We ran r2SCAN meta-GGA on one impact of a neutral 25 eV Ne atom on dimerized Si(100) (2×1) with a single F chemisorbed on every dimer atom (incident at 0° to the surface normal, trajectory 1.31 Å and 0.63 Å from two Si atoms at depths of 2.5 Å and 3.9 Å below the top respectively, 0 K slab) (remark: not checked against measurements; not converged with the k-mesh; one trajectory, not a mean) and found that its lasting energy change (of the relaxed slab holding the Ne and whatever left it, at rest, over the untouched slab and the free projectile) is 7.11 eV.